Calculated properties

Ti3FePd12 in P-6m2 | r2SCAN meta-GGA | E_f -0.54 eV per atom
NpLiO4 in P21/c, #14 | r2SCAN meta-GGA | E_f -2.58 eV per atom
CdZr2C in P63/mmc, #194 | r2SCAN meta-GGA | E_f -0.63 eV per atom
S2O5F2 in P-421c, #114 | r2SCAN+rVV10 | E_f -1.45 eV per atom